First-principles data

| crystal | system | functional | remark | result |
|---|---|---|---|---|
| Ge (Fd-3m) with Mn on 1.56% of the Ge sites (6.8×10²⁰ cm⁻³) | periodic array of neutral dopants, at the undoped r2SCAN lattice, no spin-orbit coupling, conduction band edge taken at L | LAK on r²SCAN geometries | not checked against measurements | calculated band gap Eg of the undoped host 0.754 eV |
| 2H-phase WS2 (P63/mmc) with 4.17% Os-for-W substitution (dopant concentration 7.7×10²⁰ cm⁻³) | bulk layered crystal, periodic array of neutral dopants, at the undoped r2SCAN+rVV10 lattice, site symmetry mm2, no spin-orbit coupling | HSE06 on r²SCAN+rVV10 geometries | not checked against measurements | calculated band gap Eg of the undoped host 1.576 eV; calculated lowest unoccupied minus highest occupied band energy in the doped supercell over the k-point set 0.992 eV |